Compound, Symmetry, System, Method, Result
Sc2GeSiO7, Cm, +1.5% shear strain between [010] and [001], DFT (PBE), energy relative to the unstrained cell 0.644 meV/atom; shear stress 1.110 GPa
ordered LaAl1.5In0.5, Pmm2, (001) in-plane biaxial strain of -2%, PET-OMAD-S (machine-learned potential), "energy relative to the unstrained cell 6.274 meV/atom; mean in-plane stress, positive in tension -2.145 GPa"
ordered Zr0.75Ti0.25O2, I-42m, "+1.5% (001) biaxial strain, out-of-plane dimension fixed", DFT (PBE), "energy relative to the unstrained cell 8.145 meV/atom; mean in-plane stress, positive in tension 7.450 GPa"
trigonal Se, P3221, -1% biaxial strain in the (0001) plane, PBE+D3(BJ), "energy relative to the unstrained cell 0.579 meV/atom; mean in-plane stress, positive in tension -0.331 GPa"
Mg2Al5, I4/mmm, +1.2% [110] uniaxial strain, MEAM (force field), "energy relative to the unstrained cell 0.425 meV/atom; uniaxial stress, positive in tension 0.621 GPa"
Hg3STe2, P3m1, -0.75% [0001] uniaxial strain, DFT (PBEsol), "energy relative to the unstrained cell 0.310 meV/atom; uniaxial stress, positive in tension -0.422 GPa"
ScInO3, R3c, "+1% (10-10) biaxial strain, out-of-plane dimension fixed", r2SCAN meta-GGA, "energy relative to the unstrained cell 2.977 meV/atom; mean in-plane stress, positive in tension 3.820 GPa"
NaBiTi2O6, R3, +0.8% [0001] uniaxial strain, PET-MAD-S 1.6 (machine-learned potential), "energy relative to the unstrained cell 0.362 meV/atom; uniaxial stress, positive in tension 1.225 GPa"
MgZnO2, P4/mmm, +3% biaxial strain in the (001) plane, WC, "energy relative to the unstrained cell 12.99 meV/atom; mean in-plane stress, positive in tension 6.929 GPa"
2H-WSe2, -, (0001) in-plane biaxial strain of +3.6%, optB88-vdW, "energy relative to the unstrained cell 34.44 meV/atom; mean in-plane stress, positive in tension 6.822 GPa"
anatase TiO2, I41/amd, (001) in-plane biaxial strain of -1.5%, CHGNet 0.3.0+D3(BJ) (machine-learned potential), "energy relative to the unstrained cell 3.888 meV/atom; mean in-plane stress, positive in tension -3.493 GPa"
Ti3C2F, P-4m2, [100]–[001] shear strain: +2.25%, PET-OMat-S (machine-learned potential), energy relative to the unstrained cell 0.418 meV/atom; shear stress 0.674 GPa
FePd6Au, P4/mmm, (110) in-plane biaxial strain of +1%, EAM (force field), "energy relative to the unstrained cell 2.250 meV/atom; mean in-plane stress, positive in tension 2.444 GPa"
Cd3Hg3S4Se2, Cm, -0.8% [100] uniaxial strain, SevenNet-0 (machine-learned potential), "energy relative to the unstrained cell 0.209 meV/atom; uniaxial stress, positive in tension -0.299 GPa"
ZrO2, Pca21, +1.2% uniaxial strain along [100], MACE-MPA-0 (machine-learned potential), "energy relative to the unstrained cell 1.368 meV/atom; uniaxial stress, positive in tension 3.029 GPa"
ordered Hf0.75Zr0.25O2, P-4m2, (110) in-plane biaxial strain of +0.8%, DFT-LDA, "energy relative to the unstrained cell 1.800 meV/atom; mean in-plane stress, positive in tension 3.741 GPa"
CoFe, Pm-3m, -2% uniaxial strain along [111], PET-OMat-S (machine-learned potential), "energy relative to the unstrained cell 4.581 meV/atom; uniaxial stress, positive in tension -6.565 GPa"
ordered AlP0.75Sb0.25, R3m, -2% [0001] uniaxial strain, PET-MAD-S 1.6+D3(BJ) (machine-learned potential), "energy relative to the unstrained cell 3.890 meV/atom; uniaxial stress, positive in tension -2.747 GPa"
CoNi2Si6, Immm, "+2.25% (001) biaxial strain, out-of-plane dimension fixed", CHGNet 0.3.0 (machine-learned potential), "energy relative to the unstrained cell 13.21 meV/atom; mean in-plane stress, positive in tension 6.178 GPa"
MoTe2, -, "nanosheet, uniaxial Δa/a_0 = +4.8%, with a the shortest lattice vector", r2SCAN meta-GGA, "energy relative to the unstrained cell 18.34 meV/atom; uniaxial stress, positive in tension 3.133 N/m"
NbWMo, Fmm2, (001) in-plane biaxial strain of +3.6%, PET-OMat-S (machine-learned potential), "energy relative to the unstrained cell 41.15 meV/atom; mean in-plane stress, positive in tension 10.60 GPa"
Al2GaP3, Cc, (001) in-plane biaxial strain of -1.5%, DFT (PBEsol), "energy relative to the unstrained cell 5.689 meV/atom; mean in-plane stress, positive in tension -2.971 GPa"
CdMn3Se4, P3m1, +1.6% biaxial strain in the (0001) plane, MACE-MPA-0 (machine-learned potential), "energy relative to the unstrained cell 3.031 meV/atom; mean in-plane stress, positive in tension 1.096 GPa"
Al2PAs, R3m, +2% biaxial strain in the (0001) plane, PET-MAD-S 1.6 (machine-learned potential), "energy relative to the unstrained cell 8.651 meV/atom; mean in-plane stress, positive in tension 3.114 GPa"